{"formula": "Si42C10O64 model of amorphous silicon oxycarbide containing 9 at.% carbon and no hydrogen", "case": "reaction Si-C + HBr → Si-Br + H-C of one molecule with one Si-C bond, at one 1.88 Å bond picked for a low transition state, with the attacked Si bonded to 2 O and 2 C, and the leaving C to 4 Si at angles of 87°, 109° and 139° to the bond, at the transition state", "xc": "r2SCAN+rVV10", "remark": "the glass is a bond-switching model", "separation between the Si under attack and the departing C [angstrom]": 2.38, "d(Si–Br) between the attacked atom and the Br from the molecule [angstrom]": 2.88, "d(Br_molecule–H_transferred) [angstrom]": 2.05, "distance between the leaving C and the transferred H [angstrom]": 1.15}